Calculated properties

Q: What does r2SCAN+rVV10 give for Na4O3Sn (space group Cc, monoclinic)?
A: The density is 3.30 g cm⁻³, the energy above the convex hull of competing phases is -23 meV per atom and the crystal binding energy relative to isolated atoms is 3.63 eV atom⁻¹.

Q: What does r2SCAN meta-GGA give for LiMg2Sn2 (space group I4/mmm, tetragonal)?
A: The density is 4.23 g cm⁻³, the crystal binding energy relative to isolated atoms is 2.46 eV atom⁻¹ and the electronic density of states at the Fermi level N(E_F) is 0.285 per eV per atom.

Q: What does r2SCAN meta-GGA give for PdPt3S4 (space group Pmmm)?
A: The density is 9.09 g cm⁻³, the energy above the convex hull of competing phases is 1 meV per atom and the crystal binding energy relative to isolated atoms is 4.64 eV atom⁻¹.

Q: What does DFT-LDA give for O6RbSbTi2 (space group Amm2, orthorhombic)?
A: The density is 5.50 g cm⁻³.

Q: What does r2SCAN meta-GGA give for Li3Pd2Rh (space group P-6m2, hexagonal)?
A: The density is 6.89 g cm⁻³, the energy above the convex hull of competing phases is 9 meV per atom and the electronic density of states at the Fermi level N(E_F) is 0.46 per eV per atom.

Q: What does r2SCAN meta-GGA give for BGaO4Ra (space group I-4, tetragonal)?
A: The density is 6.13 g cm⁻³, the energy above the convex hull of competing phases is 177 meV per atom and the crystal binding energy relative to isolated atoms is 5.57 eV atom⁻¹.

Q: What does r2SCAN meta-GGA give for Ba2CaH2Te2 (space group I4/mmm, tetragonal)?
A: The density is 4.48 g cm⁻³, the energy above the convex hull of competing phases is 131 meV per atom and the crystal binding energy relative to isolated atoms is 3.56 eV atom⁻¹.

Task: estimate the r2SCAN+rVV10 result for AlNaS2 (space group Cc, monoclinic).
Answer: density 2.25 g cm⁻³, energy above the convex hull of competing phases -51 meV per atom and crystal binding energy relative to isolated atoms 4.18 eV atom⁻¹

Task: estimate the DFT (PBEsol) result for AlBa2Ge2Zn (space group P3m1, trigonal).
Answer: density 5.23 g cm⁻³ and electronic density of states at the Fermi level N(E_F) 0.58 per eV per atom

Task: estimate the vdW-DF3-opt2 result for ClO3P (space group P21, monoclinic).
Answer: density 2.47 g cm⁻³

Task: estimate the r2SCAN meta-GGA result for B2Si2Y (space group I4/mmm, tetragonal).
Answer: density 4.18 g cm⁻³, crystal binding energy relative to isolated atoms 5.13 eV atom⁻¹ and electronic density of states at the Fermi level N(E_F) 0.271 per eV per atom

Q: What does r2SCAN+D4 give for BrI2Te (space group P-421m, tetragonal)?
A: The density is 4.41 g cm⁻³ and the energy above the convex hull of competing phases is 48 meV per atom.